First-principles data

MgPtAs in F-43m, #216, (110)-oriented surface, 10.7 Å thick / GGA-PBEsol / WF 4.31 eV
Hf$_{7}$NbRh$_{2}$Zn$_{2}$ in Cm, #8, closely spaced impurity pair / r2SCAN meta-GGA / minimum distance between the two niobium atoms 2.887 angstrom
HfIn$_{2}$ in P4/mmm, #123, neutral C interstitial ($\mathrm{C_{i}}$), Hf-rich case, periodic cell with 24 atoms / GGA-PBEsol / defect formation energy -0.18 eV
TiRuRhAl in F-43m, #216 / vdW-DF-cx / DOS near E$_{F}$ (about ±0.4 eV) 0.154 states/eV per atom
Ca$_{2}$Y$_{3}$LuO$_{8}$ in Cm, #8 / r2SCAN meta-GGA / crystal density 5.525 g cm⁻³ / mean NN distance 2.240 angstrom / length of lattice vector a 10.94 angstrom / length of lattice vector b 3.286 angstrom / cell parameter along the c axis 10.86 angstrom / interaxial angle β in the conventional cell 90.20 deg
MnNiF$_{6}$ in R-3, #148, (11-20)-oriented surface, 4.9 Å thick / HISS / calculated band gap 3.24 eV
Ca$_{5}$GaGe$_{2}$ in I4/mcm, #140, In-on-Ge substitution ($\mathrm{In_{Ge}}$), 1 of 8 replaced / r2SCAN meta-GGA / length of lattice vector a 7.816 angstrom / cell parameter along the c axis 14.96 angstrom / average distance from the impurity site to its closest neighbour 2.646 angstrom / ΔV/V (per-atom volumes) 1.587 %
ordered Ca$_{2}$NCl$_{0.5}$I$_{0.5}$ in R-3m, #166, neutral vacant I site ($\mathrm{Va_{I}}$), supercell size: 32 atoms / DFT-LDA (remark: doubtful: the moment doesn't fit the electron count, so bands are partly filled on this k-mesh) / net spin magnetisation per cell 0.556 Bohr magnetons / largest local spin magnetic moment μ$_{spin}$ 0.009 Bohr magnetons
Ti$_{2}$In in Cmcm, #63, (001)-oriented surface, 12.0 Å thick / HSE06 hybrid DFT / WF 4.39 eV
YCu$_{2}$Zn$_{3}$ in P6/mmm, #191, Pt-on-Cu substitution ($\mathrm{Pt_{Cu}}$), 1 of 12 replaced / r2SCAN meta-GGA / length of lattice vector a 5.125 angstrom / cell parameter along the c axis 4.160 angstrom / ⟨d⟩ from the doped site to its 6 NNs 2.594 angstrom / ΔV/V (per-atom volumes) 0.902 %
Y$_{8}$Si$_{3}$Te$_{3}$Se in R-3m, #166, neutral vacant Te site ($\mathrm{Va_{Te}}$), 30-atom simulation cell, with respect to the elemental phases / r²SCAN+D3(BJ)-ATM / defect formation energy 4.29 eV
ZnMoF$_{6}$ in C2/m, #12, 2D sheet, 1 layer thick / HSE06 hybrid DFT / ionisation energy 7.76 eV
TiAl3-type Pd$_{3}$In, Ni-on-In substitution ($\mathrm{Ni_{In}}$), 1 of 8 replaced / GGA-PBEsol (remark: doubtful) / substitution energy E$_{sub}$ 2.40 eV
SrPd2Sb2 in P4/nmm, (100) surface, 9.3 Å film / MS-B86bl / WF 3.79 eV
Zr$_{5}$Cu$_{2}$Al in C2/m, #12, Ga-on-Al substitution ($\mathrm{Ga_{Al}}$), 1 of 4 replaced / vdW-DF3-opt2 / DOS near E$_{F}$ (about ±0.4 eV) 0.875 states/eV per atom
Ir$_{5}$Rh in Amm2, #38, (110)-oriented surface, 4.6 Å thick / HSE06 hybrid DFT (remark: doubtful: it includes the strain energy of another functional's geometry) / E$_{surf}$ 2.85 J/m2
MgCu$_{2}$SnSe$_{4}$ in Pmn2$_{1}$, #31, (110)-oriented surface, 10.6 Å thick / r²SCAN+rVV10 / ionisation energy 4.98 eV
KH$_{3}$Cu$_{2}$Se$_{2}$O$_{10}$ in C2/m, #12 / r2SCAN meta-GGA / length of lattice vector a 9.128 angstrom / length of lattice vector b 6.422 angstrom / cell parameter along the c axis 7.898 angstrom
Ca$_{2}$PdCuAl$_{4}$ in Amm2, #38, (010)-oriented surface, 4.2 Å thick / vdW-DF2 (remark: doubtful) / DOS near E$_{F}$ (about ±0.2 eV) 0.713 states/eV per atom
Pb2HfRuO6 in I4/m, (100) surface, 11.3 Å film / HSEsol / largest local spin magnetic moment μ$_{spin}$ 1.300 Bohr magnetons
VWRu$_{6}$ in P-6m2, #187, neutral W antisite on the Ru site ($\mathrm{W_{Ru}}$) (site 2 of 2), 24-atom simulation cell, with respect to the elemental phases / DFT-LDA (remark: doubtful: it includes the strain energy of another functional's geometry) / defect formation energy 0.01 eV
MnFe$_{3}$Co$_{3}$ in Fmm2, #42 / r²SCAN-L (remark: doubtful: it includes the strain energy of another functional's geometry) / formation enthalpy 0.00 eV per atom
HfNb$_{2}$Sn in P2$_{1}$/m, #11, (010)-oriented surface, 5.4 Å thick / GGA-PBEsol / DOS near E$_{F}$ (about ±0.2 eV) 1.204 states/eV per atom
Ag$_{3}$Cu in P4/nmm, #129, (100)-oriented surface, 8.5 Å thick / HSE06 hybrid DFT / WF 4.14 eV